At the r²SCAN+rVV10 level, a single H adatom on the bare W termination of WC(0001) shows an adatom–W bond length (shortest) at the most stable site of 1.97 Å, a vertical distance above the outermost atom of the clean surface, at the minimum-energy site of 1.00 Å, a net Bader charge at the lowest-energy adsorption site of -0.58 e and a magnitude of the Hirshfeld atomic spin population N↑ − N↓ of the adatom at the minimum-energy site of 0.00 μ_B. According to r²SCAN+rVV10, a single Sb adatom on W(100) (remark: the slab's magnetism may be an artefact) has an adatom–W bond length (shortest) at the most stable site of 2.81 Å, a vertical distance above the outermost atom of the clean surface, at the minimum-energy site of 1.61 Å, a net Bader charge at the lowest-energy adsorption site of -0.59 e and a magnitude of the Hirshfeld atomic spin population N↑ − N↓ of the adatom at the minimum-energy site of 0.00 μ_B.